Calculated properties

When a substitutional Au impurity at the In site in bixbyite indium(III) oxide (charge +1, spin 1/2, on the In site with 6 O at a mean 2.18 Å, about Ci symmetry) is calculated with PBEsol on HSE06 geometries (remark: this charge is never the stable one), the total spin population on the Au atoms is 0.35 electrons, the total spin population on the In atoms is 0.01 electrons and the total spin population on the O atoms is 0.64 electrons. We ran r²SCAN on HSE06 geometries on a substitutional Au impurity at the Ge site in rutile germania (space group P42/mnm) (charge -1, spin 1, about D2h symmetry) and found that its total spin population on the Au atoms is 1.00 electrons, its total spin population on the Ge atoms is 0.04 electrons and its total spin population on the O atoms is 0.96 electrons.